{"formula": "SrAg4Al4", "sg": "I4/m, no. 87", "xc": "r²SCAN", "Sr 4d partial density of states at the Fermi level per eV per Sr atom": 0.33, "Ag 4d partial density of states at the Fermi level per eV per Ag atom": 0.024, "Al 3p partial density of states at the Fermi level per eV per Al atom": 0.18}
{"formula": "CeCrPO", "sg": "P4/nmm, no. 129", "xc": "r²SCAN", "Ce 5d partial density of states at the Fermi level per eV per Ce atom": 0.11, "Ce 4f partial density of states at the Fermi level per eV per Ce atom": 1.93, "Cr 3d partial density of states at the Fermi level per eV per Cr atom": 0.61, "P 3p partial density of states at the Fermi level per eV per P atom": 0.18, "O 2p partial density of states at the Fermi level per eV per O atom": 0.028}
{"formula": "BaSrSi2", "sg": "Amm2, no. 38", "xc": "r²SCAN", "Ba 5d partial density of states at the Fermi level per eV per Ba atom": 0.43, "Sr 4d partial density of states at the Fermi level per eV per Sr atom": 0.26, "Si 3p partial density of states at the Fermi level per eV per Si atom": 0.12}
{"formula": "Ce3Ni6Si2", "sg": "Im-3m, no. 229", "xc": "r²SCAN", "Ce 5d partial density of states at the Fermi level per eV per Ce atom": 0.57, "Ce 4f partial density of states at the Fermi level per eV per Ce atom": 1.65, "Ni 3d partial density of states at the Fermi level per eV per Ni atom": 0.40, "Si 3p partial density of states at the Fermi level per eV per Si atom": 0.32}